Simulation summary

HISS gives interstitial H in amorphous In-Si-O with an In/Si atomic ratio of 14/1 (mean value over samples) (remark: a learned potential made the glass; the activation energy is too high, to judge by measurements on In-Ga-Zn oxides) an effective long-range hopping barrier with the deepest site as energy zero, charge +1 of 1.40 eV. HISS predicts that interstitial H in amorphous In-Si-O with an In/Si atomic ratio of 5/1 (simulation cell of 155 atoms, sample ID 5) (remark: a learned potential made the glass; the activation energy is too high, to judge by measurements on In-Ga-Zn oxides) has an effective long-range hopping barrier with the deepest site as energy zero, charge +1 of 1.35 eV. HSE06 (relaxed in HSE06) predicts that interstitial H in amorphous In-Ga-O with an In/Ga atomic ratio of 2/1 (simulation cell of 180 atoms, sample ID 3) (remark: a learned potential made the glass; the activation energy is too high, to judge by measurements) has an effective long-range hopping barrier with the deepest site as energy zero, charge +1 of 1.36 eV.